Calculated properties

GGA-PBEsol predicts that intermetallic Sc3Pd2Au (P4/mmm) (keeping the Sc3Pd2Ni lattice) has a resistivity from phonons at 300 K (in the basal plane) of 16.74 μΩ cm, a resistivity from phonons at 300 K (along c) of 24.59 μΩ cm, an electron-phonon coupling constant λ of 0.564 and an electrons' mean free path at 300 K of 4.627 nm.
B3PW91 predicts that Sc2GaAlN4 (scandium gallium aluminum nitride) (P2/m) (-1% uniaxial deformation along [100]) has a calculated smallest direct gap of 2.569 eV.
r²SCAN gives NaBa4CuC2O10 (I-42m) (at 12 GPa) a lattice constant a of 5.611 Å, a lattice constant c of 14.79 Å, a density of 5.848 g/cm³, a mean distance to the nearest neighbour of 1.774 Å, a shortest distance from O to its first shell of neighbours of 1.277 Å and a longest distance from O to its first shell of neighbours of 1.800 Å.
MACE-MPA-0 (machine-learned potential) gives Si5C (P3m1) (biaxial ε∥ = -0.8%, (0001) plane) a volume of 16.9 Å³ per atom.
HSE gives intermetallic NiPd5 (P-62m) a net moment of 0.50 μB per atom.
DFT-LDA gives intermetallic Nb3Rh (P4/mmm) a density of states within about 0.2 eV of the Fermi level of 0.870 states/eV per atom, a mean Fermi velocity of 3.911 10⁵ m/s and an energy relative to the Pm-3n structure of 44.62 meV/atom.
r²SCAN gives Sc4As3Te (Cmmm) a density of states within about 0.2 eV of the Fermi level of 0.275 states/eV per atom.
PBE0-1/3 gives Cd3ZnTe4 (cadmium zinc telluride) (Amm2) (remark: without LO-TO splitting) a top optical phonon of 162 cm⁻¹.
r²SCAN gives InMgBr2Cl (P4/mmm) (under uniaxial strain of +3% in the [110] direction, other dimensions fixed) (remark: without LO-TO splitting) a top optical phonon of 319 cm⁻¹.
rev-vdW-DF2 gives ZnCd4S4Se (R3m) (biaxial ε∥ = +2.4%, (0001) plane) an energy relative to the unstrained cell of 8.232 meV/atom and a mean in-plane stress, positive in tension of 2.153 GPa.
HSE predicts that CaCuGe (calcium copper germanide) (P6_3/mmc) has a calculated band gap of 0.00 eV.
r²SCAN gives Ni2PdSi2 (nickel palladium silicide) (P4/mbm) a density of states within about 0.2 eV of the Fermi level of 0.148 states/eV per atom.
AM05 predicts that intermetallic Mg2YPt2 (I4/mmm) has a volume of 19.5 Å³ per atom.
optB88-vdW predicts that LaGa6Al (P4/mmm) has a volume of 21.0 Å³ per atom.
r²SCAN gives Ca4PNBr2 (P2/m) (remark: doubtful) a hole mass (harmonic mean over directions) of 0.807 m_e.
optB88-vdW gives AgCuCo2O4 (silver copper cobalt oxide) (P-6m2) a calculated band gap of 0.40 eV.
GGA-PBEsol predicts that BeZn2O3 (beryllium zinc oxide) (Imm2) has a lowest optical phonon at the zone centre (negative if imaginary) of 116.2 cm⁻¹, a mean lattice thermal conductivity at 300 K of 22.35 W/(m K) and a mean lattice thermal conductivity at 300 K with a single isotope of each element of 24.49 W/(m K).
r²SCAN gives Mg6GeO8 (Fm-3m) a mean electronic relative permittivity of 2.995, a long-wavelength refractive index (mean over directions) of 1.731 and a birefringence (extraordinary less ordinary index) of 0.000.
PBEsol+D3(BJ) gives Li2O (Fm-3m) (+0.5% uniaxial strain along [001]) an energy relative to the unstrained cell of 0.123 meV/atom and a uniaxial stress, positive in tension of 1.015 GPa.
r²SCAN predicts that intermetallic RuPdAlGa (Pmmm) has a volume of 13.7 Å³ per atom.
r²SCAN gives Na2PbI4 (sodium lead iodide) (Cmmm) (biaxial ε∥ = +1.2%, (001) plane) a longest distance from Na to its first shell of neighbours of 3.297 Å and a strain normal to the (001) plane of -0.639 %.
GGA-PBEsol gives Cd3ZnSe4 (cadmium zinc selenide) (R3m) a volume of 26.6 Å³ per atom.
r²SCAN predicts that HfCuAg3Zn (R3m) has a density of states within about 0.2 eV of the Fermi level of 0.252 states/eV per atom.
r²SCAN predicts that Sc3LaAl8 (P3m1) has a density of 3.530 g/cm³, a mean distance to the nearest neighbour of 2.836 Å, a lattice constant a of 5.415 Å, a lattice constant c of 9.069 Å and a mean distance from the Sc site to its 16 nearest neighbours of 3.222 Å.